At the r2SCAN meta-GGA level, Ba3SrGe2 (space group Ibam) shows a mean atomic volume of 39.4 Å^3/atom.
At the r2SCAN meta-GGA level, Na3Sr2PdO6 (space group C2/m) shows a plasma energy of 0.96 eV, an rms band velocity at the Fermi level of 0.96 ×10⁵ m/s, a figure of merit ρ_0λ of 56.6 ×10⁻¹⁶ Ω m², a minimum plasma frequency of 0.67 eV, an ω_p,max of 1.36 eV and a ρ × λ (best axis) of 31.3 ×10⁻¹⁶ Ω m².
At the r2SCAN shifted to the HSE06 gap level, K3Sr2RuO6 (space group C2/m) shows an energy at which direct absorption first reaches 1 per micrometre of 3.15 eV, a calculated E_onset − E_g of 0.09 eV, an energy at which direct absorption first reaches 10 per micrometre of 3.23 eV, a direct optical absorption coefficient α at λ = 589 nm of 0.00 per μm and a photovoltaic efficiency limit of a 0.5 μm film from direct optical transitions of 1.9 %.
According to r2SCAN meta-GGA, the 119Sn Mössbauer spectrum of Sn4Al3Y2 (space group No. 64) has an average isomer shift relative to CaSnO3 or SnO2 of 2.03 mm/s.
At the r2SCAN meta-GGA level, Ga6MgLa2 (space group No. 164) (remark: metallic, and in good metals electrons carry most of the heat) shows a ratio of bulk modulus to shear modulus of 1.50, a compressional wave velocity of 4.51 km s⁻¹, a shear wave velocity of 2.68 km s⁻¹, an average speed of sound of 2.97 km s⁻¹, a T_D of 319 K and a κ_ph,min of 0.72 W/m·K.
According to r2SCAN+rVV10 shifted to the HSE06 gap, PuLaCs2Se4 (space group No. 10) has a n(0) of 2.20, an electronic dielectric constant of 4.83, a refractive index at a wavelength of 589 nm of 2.33, a static electronic birefringence of 0.133, a 589 nm birefringence of 0.206 and an energy at which direct absorption first reaches 1 per micrometre of 2.57 eV.
According to r2SCAN meta-GGA, Fe2ZrCaSi2C (space group No. 8) has a nearest-neighbour Fe–C distance of 1.79 Å, a nearest-neighbour Fe–Si distance of 2.26 Å, a nearest-neighbour Zr–C distance of 2.40 Å and a nearest-neighbour Ca–C distance of 2.62 Å.
According to r2SCAN+U+rVV10, CeVBr6 (space group C2/m) has a formation enthalpy of -1.52 eV per atom.
At the r2SCAN meta-GGA level, TaK5O5 (space group No. 15) shows a nearest-neighbour Ta–O distance of 1.92 Å and a nearest-neighbour K–O distance of 2.55 Å.
At the r2SCAN+SOC level, AlMnPt2 (space group No. 139) shows a magnetocrystalline anisotropy K of 7.59 MJ/m³ and an E_MCA of 2.8 meV per magnetic atom.
According to r2SCAN meta-GGA, Ga2Co2CaB (space group No. 123) has an average Bader volume of Ca of 12.9 Å³, an average Bader volume of Co of 12.9 Å³, an average Bader volume of Ga of 17.9 Å³ and an average Bader volume of B of 10.1 Å³.
At the r2SCAN meta-GGA level, SrAg8Zn4 (space group I4/mmm) shows an elastic stiffness C11 of 139 GPa, an elastic stiffness C12 of 57.8 GPa, an elastic stiffness C13 of 62.0 GPa, an elastic stiffness C33 of 132 GPa, an elastic stiffness C44 of 16.7 GPa and an elastic stiffness C66 of 24.3 GPa.